Computed values

MoSmO4Cl (space group C2/m), (001) slab / band alignment in G0W0 (on r2SCAN's bands) (remark: 4f levels left out) / ionisation energy by G0W0 9.91 eV
ZnMg2Te3 (space group Cc), (010) slab / band alignment in G0W0 (on r2SCAN's bands) / ionisation energy by G0W0 6.90 eV / electron affinity by G0W0 3.38 eV / margin for making hydrogen at pH 7 by G0W0 0.64 eV / margin for making oxygen at pH 7 by G0W0 1.64 eV / limiting margin for splitting neutral water by G0W0 at the most stable face 0.64 eV
CdSmCsSe3 (space group Cmcm), (010) slab / band alignment in G0W0 (on r2SCAN's bands) (remark: 4f levels left out) / ionisation energy by G0W0 4.38 eV / electron affinity by G0W0 0.75 eV / margin for making hydrogen at pH 7 by G0W0 3.28 eV / margin for making oxygen at pH 7 by G0W0 -0.88 eV / limiting margin for splitting neutral water by G0W0 at the most stable face -0.88 eV
CdCs2Se2 (space group Ibam), (010) slab / band alignment in G0W0 (on r2SCAN's bands) / ionisation energy by G0W0 4.82 eV
Bi4O7 (space group P-1), (110) surface / band alignment in G0W0 (on r2SCAN's bands) / ionisation energy by G0W0 5.64 eV / electron affinity by G0W0 3.26 eV / margin for making hydrogen at pH 7 by G0W0 0.77 eV / margin for making oxygen at pH 7 by G0W0 0.39 eV / limiting margin for splitting neutral water by G0W0 at the most stable face 0.39 eV
CdK4O3 (space group Cc), (010) slab / band alignment in G0W0 (on r2SCAN's bands) / ionisation energy by G0W0 4.08 eV / electron affinity by G0W0 at the most stable face 0.88 eV
SnK2Te3 (space group Cmce), (001) slab / band alignment in G0W0 (on r2SCAN's bands) (remark: about 0.4 eV less on a face of like energy) / ionisation energy by G0W0 6.35 eV / electron affinity by G0W0 at the most stable face 4.40 eV
Zn2GeSe4 (space group I-42m), (101) slab / band alignment in G0W0 (on r2SCAN's bands) / ionisation energy by G0W0 7.00 eV / electron affinity by G0W0 4.12 eV
Bi2TbO4Br (space group P4/mmm), (001) slab / band alignment in G0W0 (on r2SCAN's bands) (remark: 4f levels left out) / ionisation energy by G0W0 7.95 eV / electron affinity by G0W0 at the most stable face 5.28 eV
Cd4TeSe2S (space group I-42m), (110) slab, against: CdTe / band alignment in G0W0 (on r2SCAN's bands) / ionisation energy by G0W0 6.71 eV / electron affinity by G0W0 4.94 eV / barrier for electrons from CdTe by G0W0 -0.45 eV / barrier for holes from CdTe by G0W0 0.42 eV / limiting barrier from CdTe by G0W0 -0.45 eV
orthorhombic ZrCaO3 (space group Pnma), (010) slab / band alignment in G0W0 (on r2SCAN's bands) (remark: from the mean of two faces 1.3 eV apart; about 1.2 eV more on a face of like energy) / ionisation energy by G0W0 6.85 eV / electron affinity by G0W0 0.54 eV / barrier for holes from rutile TiO2 by G0W0 -1.33 eV / limiting barrier from rutile TiO2 by G0W0 -1.33 eV
CaFe2O4-type Y2SrO4, (010) slab, atoms: as cut / G₀W₀@r2SCAN, with the vacuum from r2SCAN / ionisation energy by G0W0 6.00 eV / electron affinity by G0W0 -0.07 eV
LaKTe2 (space group R-3m), (10-14) slab, atoms: as cut / band alignment in G0W0 (on r2SCAN's bands) / ionisation energy by G0W0 5.41 eV / electron affinity by G0W0 2.74 eV
Zn4TeSe2S (space group I-42m), (110) surface / band alignment in G0W0 (on r2SCAN's bands) / ionisation energy by G0W0 6.69 eV / electron affinity by G0W0 3.96 eV
yavapaiite-type BaGe(PO4)2 (space group C2/m), (11-2) surface / G₀W₀@r2SCAN, with the vacuum from r2SCAN / ionisation energy by G0W0 9.95 eV / electron affinity by G0W0 1.95 eV
AlNaH4 (space group I41/a), (001) slab / band alignment in G0W0 (on r2SCAN's bands) / ionisation energy by G0W0 8.46 eV / electron affinity by G0W0 at the most stable face 1.01 eV
AlNaCs2P2 (space group Ibam), (010) slab / band alignment in G0W0 (on r2SCAN's bands) / ionisation energy by G0W0 2.28 eV / electron affinity by G0W0 -0.42 eV
Zn2BO4H (space group P21), (001) slab / band alignment in G0W0 (on r2SCAN's bands) (remark: about 1.3 eV less on a face of like energy) / ionisation energy by G0W0 9.02 eV / electron affinity by G0W0 2.80 eV
CdCN2 (space group R-3m), (01-12) slab / band alignment in G0W0 (on r2SCAN's bands) / ionisation energy by G0W0 6.36 eV / electron affinity by G0W0 at the most stable face 2.14 eV
Ta4InBi3O16 (space group P2), (001) slab, against: CdTe / band alignment in G0W0 (on r2SCAN's bands) / ionisation energy by G0W0 8.24 eV / electron affinity by G0W0 3.80 eV / barrier for electrons from CdTe by G0W0 0.69 eV / barrier for holes from CdTe by G0W0 1.95 eV / limiting barrier from CdTe by G0W0 0.69 eV
Ba2Bi2O5 (space group P21/c), (100) surface / band alignment in G0W0 (on r2SCAN's bands) / ionisation energy by G0W0 5.78 eV / electron affinity by G0W0 2.57 eV / barrier for holes from GaAs by G0W0 at the most stable face 0.05 eV / limiting barrier from GaAs by G0W0 0.05 eV / barrier for electrons from GaAs by G0W0 at the most stable face 1.60 eV
Cs3CO3Cl (space group Pnma), (001) slab / band alignment in G0W0 (on r2SCAN's bands) / ionisation energy by G0W0 5.81 eV / electron affinity by G0W0 at the most stable face 0.07 eV
Cs2ZnTe2 (space group Ibam), (010) surface / band alignment in G0W0 (on r2SCAN's bands) / ionisation energy by G0W0 4.56 eV / electron affinity by G0W0 at the most stable face 0.90 eV
SiTe (space group Cmc21), (010) surface / band alignment in G0W0 (on r2SCAN's bands) / ionisation energy by G0W0 5.33 eV
orthorhombic BeSiN2, (010) slab, atoms: as cut / G₀W₀@r2SCAN, with the vacuum from r2SCAN / ionisation energy by G0W0 7.84 eV / electron affinity by G0W0 0.42 eV
Ba6SrZrB6O18 (space group R-3), (10-11) slab / band alignment in G0W0 (on r2SCAN's bands) (remark: from the mean of two faces 2.0 eV apart) / ionisation energy by G0W0 6.83 eV / electron affinity by G0W0 -0.23 eV
wurtzite InP (space group P63mc), (10-10) slab / band alignment in G0W0 (on r2SCAN's bands) / ionisation energy by G0W0 5.95 eV / electron affinity by G0W0 at the most stable face 4.43 eV; vs experimental value: InP (F-43m): ionisation energy 5.75 eV, electron affinity 4.4 eV (300 K)
Cd2Si2AsP3 (space group C2), (11-1) slab / band alignment in G0W0 (on r2SCAN's bands) / ionisation energy by G0W0 6.07 eV / electron affinity by G0W0 at the most stable face 4.08 eV
W2ZrO8 (space group P213), (210) slab / band alignment in G0W0 (on r2SCAN's bands) (remark: a learned potential puts a cut that couldn't be used 0.22 J/m² lower) / ionisation energy by G0W0 9.81 eV / electron affinity by G0W0 at the most stable face 3.80 eV
Sn4PbTe5 (space group R-3m), (10-110) slab / band alignment in G0W0 (on r2SCAN's bands) / ionisation energy by G0W0 4.49 eV / electron affinity by G0W0 at the most stable face 4.14 eV
AgZn3GaSe5 (space group P1), (021) surface / band alignment in G0W0 (on r2SCAN's bands) (remark: a learned potential puts a cut that couldn't be used 0.06 J/m² lower) / ionisation energy by G0W0 6.72 eV / electron affinity by G0W0 at the most stable face 4.49 eV
Ag2HgI2 (space group C2/m), (100) surface / band alignment in G0W0 (on r2SCAN's bands) (remark: about 0.3 eV more on a face of like energy) / ionisation energy by G0W0 6.22 eV / electron affinity by G0W0 at the most stable face 4.50 eV